DFT results

Compound & Space group & Theory & Remark & E_mix (ref. SiC and TaC, both F-43m) [meV/atom] \\
\hline
TaSiC2 & P-4m2, tetragonal & BLYP & doubtful: it includes the strain energy of another functional's geometry & 384.0 \\